Calculated properties

Formula, Symmetry, Case, Theory, Result, experiment
NaGeP, P6_3mc, -, r²SCAN+rVV10, crystal density 3.29 g/cm^3; energy relative to competing phases -13 meV per atom; cohesion energy 3.27 eV atom⁻¹, -
NbGeSb, P4/nmm, -, revTPSS, crystal density 8.42 g/cm^3; total density of states (TDOS) at EF 0.25 per eV per atom, -
Ir4Si3As2Te3, Pc, -, r²SCAN+rVV10, crystal density 10.32 g/cm^3; energy relative to competing phases 22 meV per atom; cohesion energy 5.40 eV atom⁻¹, -
ZnInGeN3, P2_1, -, r2SCAN, crystal density 6.43 g/cm^3; energy relative to competing phases 35 meV per atom; cohesion energy 3.91 eV atom⁻¹, -
In4As3P, Pmm2, -, r²SCAN+rVV10, crystal density 5.41 g/cm^3; energy relative to competing phases 2 meV per atom; cohesion energy 3.27 eV atom⁻¹, -
BaCaLa6Cu4N8, Amm2, -, r2SCAN, crystal density 6.50 g/cm^3; energy relative to competing phases 38 meV per atom; cohesion energy 5.13 eV atom⁻¹; total density of states (TDOS) at EF 0.21 per eV per atom, -
strontium pyroniobate (Sr2Nb2O7), Pnma, NM calculation, r2SCAN, crystal density 5.12 g/cm^3; cohesion energy 6.50 eV atom⁻¹, Sr2Nb2O7 (Cmc21): density 5.1 g/cm³ (X-ray density)
CsTbMgTe3, Cmcm, -, r²SCAN+rVV10, crystal density 5.19 g/cm^3; energy relative to competing phases -10 meV per atom, -
beta-divanadium pentoxide, P2_1/m, -, r²SCAN+U+rVV10, crystal density 3.87 g/cm^3; energy relative to competing phases 16 meV per atom, "V2O5 (orthorhombic, Pmmn): density 3.35 g/cm³"
Lu3Y2Ge3, P6_3/mcm, -, r2SCAN, crystal density 8.01 g/cm^3; energy relative to competing phases 20 meV per atom; cohesion energy 4.98 eV atom⁻¹; total density of states (TDOS) at EF 0.45 per eV per atom, -
Ni3Hg2Al2, I4/mmm, -, r2SCAN, crystal density 10.50 g/cm^3; cohesion energy 3.44 eV atom⁻¹; total density of states (TDOS) at EF 0.402 per eV per atom, -
Ir2OsAs2S4, P21/c, no spin, r2SCAN, crystal density 9.80 g/cm^3; cohesion energy 5.03 eV atom⁻¹, -
tetragonal perovskite barium metatitanate, -, -, r2SCAN, crystal density 5.97 g/cm^3; energy relative to competing phases -38 meV per atom; cohesion energy 6.44 eV atom⁻¹, density 5.9 g/cm³
ZnIn2TiO6, Pmmn, -, r2SCAN, crystal density 6.12 g/cm^3; energy relative to competing phases 18 meV per atom; cohesion energy 5.04 eV atom⁻¹, -
LiLaTe2, P3m1, -, r²SCAN+rVV10, crystal density 4.83 g/cm^3; energy relative to competing phases 54 meV per atom; cohesion energy 4.26 eV atom⁻¹, -
NaLiGa2Ge2Se8, P-4, -, r²SCAN+rVV10, crystal density 4.29 g/cm^3; energy relative to competing phases 26 meV per atom; cohesion energy 3.45 eV atom⁻¹, -